Calculated properties

Q: What does B3LYP-D4/C-PCM give for the transition state in the aqueous oxidation of the Si-Ge bond of SiH(GeH3)(OH)-GeH3 (a cluster model of SiGe) by ClO⁻ (3 further explicit waters, etchant at 1 mol/L, one-step oxidation; at this point: Si-O forms, Ge-O forms, Si-Ge breaks and O-Cl breaks)?
A: The length of the Si–Ge bond to the leaving group is 2.399 Å, the abs(ν_imag) is 99 cm^-1, the d(Si–O) of the forming bond is 2.348 Å and the angle between the forming bond and the leaving-group bond is 80 degrees.

Task: estimate the B3LYP-D4/C-PCM result for the second intermediate in the aqueous cleavage of the Si-Ge bond of Si(GeH3)(OH)2-GeH3 (a cluster model of SiGe) by F⁻ (4 further explicit waters, etchant at 1 mol/L, associative path; at this point: with the bond broken and a new group on the center).
Answer: length of the Si–Ge bond to the leaving group 4.126 Å, new Si–F bond length 1.627 Å and angle of the new bond relative to the bond to the leaving group 151 degrees

Q: What does B3LYP-D4/C-PCM give for the first intermediate of NH3-assisted hydrolysis of the Si-Ge bond of the SiGe cluster model SiH(OH)2-GeH3 in aqueous solution (3 further explicit waters, etchant at 1 mol/L, associative path; at this point: adduct)?
A: The length of the Si–Ge bond to the leaving group is 2.415 Å.

Task: estimate the B3LYP-D4/C-PCM result for TS2 for H3PO4-assisted Si–Ge hydrolysis of Si(GeH3)2(OH)-GeH3 (SiGe cluster model) in water (3 further explicit waters, etchant at 1 mol/L, direct path with no adduct; at this point: 2 H transfers).
Answer: length of the Si–Ge bond to the leaving group 4.159 Å and abs(ν_imag) 1283 cm^-1

Q: What does B3LYP-D4/C-PCM give for the first intermediate on the HF2⁻ route, with NH4⁺, for aqueous cleavage of the Si–Ge bond of SiH3–GeH3 (cluster model of SiGe) (3 further explicit waters, etchant at 1 mol/L, its parts already together, associative path; at this point: adduct)?
A: The length of the Si–Ge bond to the leaving group is 2.539 Å, the new Si–F bond length is 1.846 Å and the angle of the new bond relative to the bond to the leaving group is 178 degrees.

Q: What does B3LYP-D4/C-PCM give for the Si(GeH3)(OH)2-GeH3 + HO2⁻ intermediate of aqueous Si-Ge bond oxidation (cluster model of SiGe) (4 further explicit waters, etchant at 1 mol/L, multistep oxidation; at this point: adduct)?
A: The length of the Si–Ge bond to the leaving group is 2.445 Å.

Q: What does B3LYP-D4/C-PCM give for the first transition state in the aqueous oxidation of the Si-Ge bond of SiH(GeH3)2-GeH3 (a cluster model of SiGe) by H2O2 with F⁻ (3 further explicit waters, etchant at 1 mol/L, its parts already together, multistep oxidation; at this point: Si-O forms and 2 H transfers)?
A: The length of the Si–Ge bond to the leaving group is 2.391 Å, the abs(ν_imag) is 208 cm^-1, the d(Si–O) of the forming bond is 2.291 Å and the angle between the forming bond and the leaving-group bond is 81 degrees.

Q: What does B3LYP-D4/C-PCM give for transition state 3 of the SiH(GeH3)(OH)-GeH3 + NH2O⁻ reaction in water (Si–Ge scission pathway, cluster model of SiGe) (3 further explicit waters, etchant at 1 mol/L, associative path; at this point: H transfer)?
A: The length of the Si–Ge bond to the leaving group is 4.133 Å and the abs(ν_imag) is 1400 cm^-1.

Task: estimate the B3LYP-D4/C-PCM result for the transition state in the aqueous cleavage of the Si-Ge bond of SiH(GeH3)2-GeH3 (a cluster model of SiGe) by acid hydrolysis with H3O⁺ (3 further explicit waters, etchant at 1 mol/L, direct path with no adduct; at this point: Si-O forms, Si-Ge breaks and 2 H transfers).
Answer: length of the Si–Ge bond to the leaving group 3.253 Å, abs(ν_imag) 516 cm^-1, d(Si–O) of the forming bond 1.784 Å and angle between the forming bond and the leaving-group bond 172 degrees

Q: What does B3LYP-D4/C-PCM give for the first transition state in the aqueous oxidation of the Si-Ge bond of Si(GeH3)2(OH)-GeH3 (a cluster model of SiGe) by H2O2 with HF (3 further explicit waters, etchant at 1 mol/L, its parts already together, multistep oxidation; at this point: Si-O forms and 2 H transfers)?
A: The length of the Si–Ge bond to the leaving group is 2.391 Å, the abs(ν_imag) is 222 cm^-1, the d(Si–O) of the forming bond is 2.581 Å and the angle between the forming bond and the leaving-group bond is 77 degrees.

Task: estimate the B3LYP-D4/C-PCM result for the second transition state for cleavage of the Si–Ge bond in the SiGe cluster model Si(OH)3-Ge(SiH3)3 by OH⁻ in water (3 further explicit waters, etchant at 1 mol/L, associative path; at this point: Si-Ge breaks).
Answer: length of the Si–Ge bond to the leaving group 2.800 Å and abs(ν_imag) 91 cm^-1